Simulation summary

Q: What does RPBE//rev-vdW-DF2 give for WCl2 (space group Cmce) (remark: not checked against measurements)?
A: The harmonic free energy of formation at 200 °C (from solid W and Cl2 gas at 1 bar) is -0.397 eV/atom, the harmonic free energy of formation at 300 °C (from solid W and Cl2 gas at 1 bar) is -0.343 eV/atom and the harmonic free energy of formation at 400 °C (from solid W and Cl2 gas at 1 bar) is -0.290 eV/atom.

Task: estimate the r²SCAN+rVV10//rev-vdW-DF2 result for α-B2O3 (remark: not checked against measurements; has imaginary modes).
Answer: harmonic free energy of formation at 200 °C (from α-boron and O2 gas at 1 bar) -2.280 eV/atom, harmonic free energy of formation at 300 °C (from α-boron and O2 gas at 1 bar) -2.226 eV/atom and harmonic free energy of formation at 400 °C (from α-boron and O2 gas at 1 bar) -2.172 eV/atom

Task: estimate the optB88-vdW//rev-vdW-DF2 result for RhB (space group P63/mmc) (remark: not checked against measurements).
Answer: harmonic free energy of formation at 200 °C -0.370 eV/atom, harmonic free energy of formation at 300 °C -0.373 eV/atom and harmonic free energy of formation at 400 °C -0.377 eV/atom

Q: What does RPBE//rev-vdW-DF2 give for C14 HfAl2 (remark: not checked against measurements)?
A: The harmonic free energy of formation at 200 °C is -0.406 eV/atom, the harmonic free energy of formation at 300 °C is -0.400 eV/atom and the harmonic free energy of formation at 400 °C is -0.394 eV/atom.

Task: estimate the rev-vdW-DF2 result for Ir3Si (space group No. 140) (remark: not checked against measurements).
Answer: harmonic free energy of formation at 200 °C -0.352 eV/atom, harmonic free energy of formation at 300 °C -0.353 eV/atom and harmonic free energy of formation at 400 °C -0.353 eV/atom

Task: estimate the rev-vdW-DF2 result for high-temperature V3O5 (remark: not checked against measurements; open d shells are described poorly without a U).
Answer: harmonic free energy of formation at 200 °C (from solid V and O2 gas at 1 bar) -2.182 eV/atom, harmonic free energy of formation at 300 °C (from solid V and O2 gas at 1 bar) -2.123 eV/atom and harmonic free energy of formation at 400 °C (from solid V and O2 gas at 1 bar) -2.064 eV/atom

Q: What does RPBE//rev-vdW-DF2 give for MoOBr4 (space group No. 2) (remark: not checked against measurements; has imaginary modes)?
A: The harmonic free energy of formation at 200 °C (from solid Mo and O2 gas at 1 bar and Br2 gas at 1 bar) is -0.434 eV/atom, the harmonic free energy of formation at 300 °C (from solid Mo and O2 gas at 1 bar and Br2 gas at 1 bar) is -0.371 eV/atom and the harmonic free energy of formation at 400 °C (from solid Mo and O2 gas at 1 bar and Br2 gas at 1 bar) is -0.308 eV/atom.

Task: estimate the RPBE//rev-vdW-DF2 result for V7Al45 (space group No. 12) (remark: not checked against measurements).
Answer: harmonic free energy of formation at 200 °C -0.132 eV/atom, harmonic free energy of formation at 300 °C -0.128 eV/atom and harmonic free energy of formation at 400 °C -0.124 eV/atom

Task: estimate the optB88-vdW//rev-vdW-DF2 result for V8N (space group No. 136) (remark: not checked against measurements).
Answer: harmonic free energy of formation at 200 °C (from solid V and N2 gas at 1 bar) -0.286 eV/atom, harmonic free energy of formation at 300 °C (from solid V and N2 gas at 1 bar) -0.270 eV/atom and harmonic free energy of formation at 400 °C (from solid V and N2 gas at 1 bar) -0.254 eV/atom

Q: What does rev-vdW-DF2 give for zinc-blende CoN (remark: not checked against measurements; has imaginary modes)?
A: The harmonic free energy of formation at 200 °C (from solid Co and N2 gas at 1 bar) is 0.190 eV/atom, the harmonic free energy of formation at 300 °C (from solid Co and N2 gas at 1 bar) is 0.231 eV/atom and the harmonic free energy of formation at 400 °C (from solid Co and N2 gas at 1 bar) is 0.270 eV/atom.

Task: estimate the r²SCAN+rVV10//rev-vdW-DF2 result for RuP3 (space group No. 2) (remark: not checked against measurements).
Answer: harmonic free energy of formation at 200 °C (from solid Ru and black phosphorus) -0.583 eV/atom, harmonic free energy of formation at 300 °C (from solid Ru and black phosphorus) -0.577 eV/atom and harmonic free energy of formation at 400 °C (from solid Ru and black phosphorus) -0.570 eV/atom

Task: estimate the rev-vdW-DF2 result for L12 TiZn3 (remark: not checked against measurements).
Answer: harmonic free energy of formation at 200 °C -0.178 eV/atom, harmonic free energy of formation at 300 °C -0.172 eV/atom and harmonic free energy of formation at 400 °C -0.166 eV/atom

Task: estimate the r²SCAN+rVV10//rev-vdW-DF2 result for 3C-SiC (space group No. 216) (remark: not checked against measurements).
Answer: harmonic free energy of formation at 200 °C -0.311 eV/atom, harmonic free energy of formation at 300 °C -0.307 eV/atom and harmonic free energy of formation at 400 °C -0.303 eV/atom

Task: estimate the optB88-vdW//rev-vdW-DF2 result for Sc5Si3 (space group No. 193) (remark: not checked against measurements).
Answer: harmonic free energy of formation at 200 °C -0.764 eV/atom, harmonic free energy of formation at 300 °C -0.763 eV/atom and harmonic free energy of formation at 400 °C -0.761 eV/atom

Q: What does optB88-vdW//rev-vdW-DF2 give for RhBr3 (space group No. 12) (remark: not checked against measurements; has imaginary modes)?
A: The harmonic free energy of formation at 200 °C (from solid Rh and Br2 gas at 1 bar) is -0.412 eV/atom, the harmonic free energy of formation at 300 °C (from solid Rh and Br2 gas at 1 bar) is -0.350 eV/atom and the harmonic free energy of formation at 400 °C (from solid Rh and Br2 gas at 1 bar) is -0.289 eV/atom.

Q: What does optB88-vdW//rev-vdW-DF2 give for epsilon-TiH2 (space group I4/mmm) (remark: not checked against measurements)?
A: The harmonic free energy of formation at 200 °C (from solid Ti and H2 gas at 1 bar) is -0.266 eV/atom, the harmonic free energy of formation at 300 °C (from solid Ti and H2 gas at 1 bar) is -0.216 eV/atom and the harmonic free energy of formation at 400 °C (from solid Ti and H2 gas at 1 bar) is -0.166 eV/atom.

Task: estimate the r²SCAN+rVV10//rev-vdW-DF2 result for PtI3 (space group No. 15) (remark: not checked against measurements).
Answer: harmonic free energy of formation at 200 °C (from solid Pt and I2 gas at 1 bar) -0.179 eV/atom, harmonic free energy of formation at 300 °C (from solid Pt and I2 gas at 1 bar) -0.120 eV/atom and harmonic free energy of formation at 400 °C (from solid Pt and I2 gas at 1 bar) -0.062 eV/atom

Q: What does r²SCAN+rVV10//rev-vdW-DF2 give for Ta2N (space group No. 162) (remark: not checked against measurements)?
A: The harmonic free energy of formation at 200 °C (from solid Ta and N2 gas at 1 bar) is -0.911 eV/atom, the harmonic free energy of formation at 300 °C (from solid Ta and N2 gas at 1 bar) is -0.875 eV/atom and the harmonic free energy of formation at 400 °C (from solid Ta and N2 gas at 1 bar) is -0.840 eV/atom.

Q: What does optB88-vdW//rev-vdW-DF2 give for V3B4 (space group Immm) (remark: not checked against measurements)?
A: The harmonic free energy of formation at 200 °C is -0.762 eV/atom, the harmonic free energy of formation at 300 °C is -0.756 eV/atom and the harmonic free energy of formation at 400 °C is -0.751 eV/atom.

Q: What does rev-vdW-DF2 give for Ta3I7 (space group No. 64) (remark: not checked against measurements)?
A: The harmonic free energy of formation at 200 °C (from solid Ta and I2 gas at 1 bar) is -0.436 eV/atom, the harmonic free energy of formation at 300 °C (from solid Ta and I2 gas at 1 bar) is -0.377 eV/atom and the harmonic free energy of formation at 400 °C (from solid Ta and I2 gas at 1 bar) is -0.319 eV/atom.

Q: What does RPBE//rev-vdW-DF2 give for CoO (space group No. 160) (remark: not checked against measurements; has imaginary modes; open d shells are described poorly without a U)?
A: The harmonic free energy of formation at 200 °C (from solid Co and O2 gas at 1 bar) is -0.438 eV/atom, the harmonic free energy of formation at 300 °C (from solid Co and O2 gas at 1 bar) is -0.402 eV/atom and the harmonic free energy of formation at 400 °C (from solid Co and O2 gas at 1 bar) is -0.366 eV/atom.

Task: estimate the RPBE//rev-vdW-DF2 result for VP2 (space group C2/m) (remark: not checked against measurements).
Answer: harmonic free energy of formation at 200 °C (from solid V and black phosphorus) -0.575 eV/atom, harmonic free energy of formation at 300 °C (from solid V and black phosphorus) -0.567 eV/atom and harmonic free energy of formation at 400 °C (from solid V and black phosphorus) -0.559 eV/atom

Task: estimate the RPBE//rev-vdW-DF2 result for Nb5B6 (space group No. 65) (remark: not checked against measurements).
Answer: harmonic free energy of formation at 200 °C -0.779 eV/atom, harmonic free energy of formation at 300 °C -0.775 eV/atom and harmonic free energy of formation at 400 °C -0.771 eV/atom

Task: estimate the optB88-vdW//rev-vdW-DF2 result for Zr3P (space group P42/n) (remark: not checked against measurements).
Answer: harmonic free energy of formation at 200 °C (from solid Zr and black phosphorus) -0.855 eV/atom, harmonic free energy of formation at 300 °C (from solid Zr and black phosphorus) -0.849 eV/atom and harmonic free energy of formation at 400 °C (from solid Zr and black phosphorus) -0.844 eV/atom

Task: estimate the RPBE//rev-vdW-DF2 result for monoclinic Nb6C5 (remark: not checked against measurements).
Answer: harmonic free energy of formation at 200 °C -0.605 eV/atom, harmonic free energy of formation at 300 °C -0.601 eV/atom and harmonic free energy of formation at 400 °C -0.597 eV/atom

Task: estimate the rev-vdW-DF2 result for β1-Ni3Si (remark: not checked against measurements).
Answer: harmonic free energy of formation at 200 °C -0.452 eV/atom, harmonic free energy of formation at 300 °C -0.453 eV/atom and harmonic free energy of formation at 400 °C -0.454 eV/atom

Q: What does r²SCAN+rVV10//rev-vdW-DF2 give for beta-Nb2N (space group No. 162) (remark: not checked against measurements)?
A: The harmonic free energy of formation at 200 °C (from solid Nb and N2 gas at 1 bar) is -0.928 eV/atom, the harmonic free energy of formation at 300 °C (from solid Nb and N2 gas at 1 bar) is -0.891 eV/atom and the harmonic free energy of formation at 400 °C (from solid Nb and N2 gas at 1 bar) is -0.856 eV/atom.

Task: estimate the r²SCAN+rVV10//rev-vdW-DF2 result for CoZn13 (space group No. 12) (remark: not checked against measurements).
Answer: harmonic free energy of formation at 200 °C -0.041 eV/atom, harmonic free energy of formation at 300 °C -0.039 eV/atom and harmonic free energy of formation at 400 °C -0.037 eV/atom

Q: What does r²SCAN+rVV10//rev-vdW-DF2 give for Ti7P4 (space group No. 12) (remark: not checked against measurements)?
A: The harmonic free energy of formation at 200 °C (from solid Ti and black phosphorus) is -1.228 eV/atom, the harmonic free energy of formation at 300 °C (from solid Ti and black phosphorus) is -1.222 eV/atom and the harmonic free energy of formation at 400 °C (from solid Ti and black phosphorus) is -1.215 eV/atom.

Task: estimate the rev-vdW-DF2 result for WCl5 (space group No. 12) (remark: not checked against measurements; open d shells are described poorly without a U).
Answer: harmonic free energy of formation at 200 °C (from solid W and Cl2 gas at 1 bar) -0.686 eV/atom, harmonic free energy of formation at 300 °C (from solid W and Cl2 gas at 1 bar) -0.624 eV/atom and harmonic free energy of formation at 400 °C (from solid W and Cl2 gas at 1 bar) -0.564 eV/atom

Task: estimate the RPBE//rev-vdW-DF2 result for alpha-V2C (remark: not checked against measurements).
Answer: harmonic free energy of formation at 200 °C -0.467 eV/atom, harmonic free energy of formation at 300 °C -0.461 eV/atom and harmonic free energy of formation at 400 °C -0.456 eV/atom

Task: estimate the optB88-vdW//rev-vdW-DF2 result for A15 V3Si (remark: not checked against measurements).
Answer: harmonic free energy of formation at 200 °C -0.393 eV/atom, harmonic free energy of formation at 300 °C -0.391 eV/atom and harmonic free energy of formation at 400 °C -0.389 eV/atom